DFT results

As measured, unstrained MgSiO3 (enstatite, Pbca) has a band gap of 8.8 eV (300 K, normal-incidence specular reflectance). Calculations on monoclinic magnesium metasilicate (MgSiO3) (C2/m) (-3% biaxial strain parallel to (100)) with DFT-PBEsol yield a theoretical minimum direct energy gap of 5.341 eV. With DFT-PBEsol, we obtain for monoclinic BiSbS3 (C2) a theoretical minimum direct energy gap of 1.109 eV. Calculations on trigonal Al5InN6 (P31m) (-1.5% biaxial strain parallel to (0001)) with hybrid DFT (HSE06) yield a theoretical minimum direct energy gap of 4.265 eV. With DFT-PBEsol, we obtain for orthorhombic ordered Hf0.25Zr0.25Ti0.5O2 (Pmm2) a theoretical minimum direct energy gap of 2.243 eV.